formula, space group, theory, result
Ti-Ru-Rh-Al compound TiRu2RhAl2, P2/m, rev-vdW-DF2, density of states within about 0.4 eV of the Fermi level 0.456 states/eV per atom
Ca-Co-Au compound Ca2Co3Au, R-3m, HSE06, density of states within about 0.2 eV of the Fermi level 0.214 states/eV per atom; spin polarisation near the Fermi level 15.99 %; largest spin moment on one atom 1.893 μB
TiMnIr8, P4/m, PBEsol, energy of mixing from MnIr4 and TiIr4 in the I4/m structure -6.850 meV/atom; Poisson's ratio (Hill average) 0.244; longitudinal speed of sound in a polycrystal 5.473 km/s; transverse speed of sound in a polycrystal 3.186 km/s; elastic Debye temperature 437.9 K
Cs2SnS2O8, R-3m, PBEsol, elastic constant C13 16.42 GPa; elastic constant C33 32.08 GPa; elastic constant C44 18.65 GPa; Poisson's ratio (Hill average) 0.320; longitudinal speed of sound in a polycrystal 3.166 km/s; transverse speed of sound in a polycrystal 1.630 km/s